Calculated properties

At the PBEsol level, a (110)-oriented surface of WAgCu intermetallic (space group I4mm) (13.5 Å film) shows a WF of 4.6 eV. At the HSE06 level, Sc2PdAu intermetallic (space group P4/mmm) shows an average electron speed at the Fermi level of 7.039 10⁵ m/s. At the PBEsol level, Ni substituting for Fe in Ti2FeIr (space group Fm-3m) (1 in 8) shows a unit-cell edge length a of 6.035 Å, a ⟨d_NN⟩ (dopant site, 8-fold coordination) of 2.624 Å and a relative change in volume per atom of 0.141 %. At the rVV10 level, the hafnium zirconium platinum selenide HfZrPtSe6 (space group Cm) shows an average volume per atom of 25 Å3/atom. At the PET-MAD-S 1.6 (machine-learned potential) level, AuPd2InSn2 intermetallic (space group P-3m1) shows a formation energy from the elements of -0.3 eV atom⁻¹. At the HISS level, a (100)-oriented surface of PtNi2Ga intermetallic (space group I-4m2) (7.5 Å film) shows a calculated band-gap energy of 0.0 eV. According to HSEsol, phosphorus substituting for arsenic (PAs) in CuCo2As2O8 (space group P-1) (1 in 8) (remark: doubtful) has a calculated maximum bandgap in the neighbourhood of the Fermi energy of 2.622 eV. At the r2SCAN level, a (100)-oriented surface of ordered CsCl0.75Br0.25 (space group I4/mmm) (3.5 Å film) shows a surface formation energy of 0.1 J/m^2. According to PBEsol, ordered K0.75Na0.25HS (space group P1) has a formation energy from the elements of -0.7 eV atom⁻¹. According to r2SCAN, a (100)-oriented surface of HfPt2Cu intermetallic (space group I4/mmm) (4.0 Å film) (remark: doubtful) has a DOS within ~0.2 eV of E_F of 0.628 states/eV per atom. At the HSE06 level, a (010)-oriented surface of Nb3MoRu2 intermetallic (space group Cmmm) (13.4 Å film) shows a DOS within ~0.2 eV of E_F of 0.532 states/eV per atom. At the HSE06 level, Lu4AlGa3C4 (space group Cm) shows a DOS within ~0.4 eV of E_F of 0.090 states/eV per atom and an alloy formation enthalpy from the Cmcm parent compounds LuAlC and LuGaC of -1.791 meV/atom. At the PBEsol level, ordered Ti4Sn0.5Ge0.5N2O (space group Imm2) shows a polycrystalline longitudinal sound velocity of 7.554 km s⁻¹, a transverse elastic wave velocity in the polycrystal of 4.237 km s⁻¹ and a Debye temperature from elastic wave velocities of 623.6 K. At the WC level, CsCNSe (space group Pnma) (remark: doubtful: it includes the strain energy of another functional's geometry) shows a formation energy from the elements of -0.4 eV atom⁻¹. According to r2SCAN, zinc substituting for gallium (ZnGa) (site 2 of 3) in ordered Ga0.875Al0.125As (space group Fmm2) (1 in 14) has a unit-cell edge length a of 8.009 Å, a lattice constant b of 15.96 Å, a c-axis length of 11.37 Å, a ⟨d_NN⟩ (dopant site, 4-fold coordination) of 2.436 Å and a relative change in volume per atom of -0.255 %. At the PBEsol+DMFT level, rhodium substituting for silicon (RhSi) in Heusler-type Mn3Si (25% Rh) (remark: doubtful: the result may owe much to the strain of another method's geometry) shows a largest local d moment surviving at long times in the paramagnet of 2.849 μB and a maximum equal-time d-shell moment of 3.178 μB. According to r2SCAN, a (010)-oriented surface of Sc2MnRh3 intermetallic (space group Cmmm) (19.7 Å film) has a total magnetic moment per atom of 0.8 Bohr magnetons per atom. At the r2SCAN level, ordered Ga1.5Al0.5NP (space group R3m) shows a DOS within ~0.4 eV of E_F of 0.063 states/eV per atom. According to PBEsol, FePt2Ga (space group I4/mmm) has an average volume per atom of 14 Å3/atom. According to PBEsol, phosphorus substituting for sulfur (PS) in rock-salt PuS (1 in 16) has a DOS within ~0.4 eV of E_F of 2.803 states/eV per atom, a spin polarization near the Fermi level of 88.55 %, a total spin magnetic moment of the cell of 88.04 μB and a max. atomic spin moment m_s of 4.828 μB. According to PET-OMAD-S (machine-learned potential), a (10-11)-oriented surface of zirconium carbide Zr5C4 (space group R-3m) (11.5 Å film) has a surface formation energy of 3.0 J/m^2. At the AM05 level, a neutral selenium-site vacancy (VSe) in yttrium copper selenide Y2CuSe (space group P2_1/m) (32-atom cell) shows a DOS within ~0.4 eV of E_F of 0.750 states/eV per atom. According to r2SCAN, Au2Al intermetallic (space group Cmc2_1) has a DOS within ~0.2 eV of E_F of 0.257 states/eV per atom. At the r2SCAN+rVV10 level, the cobalt selenide Co5Se8 (space group F-43m) shows a formation energy from the elements of -0.3 eV atom⁻¹.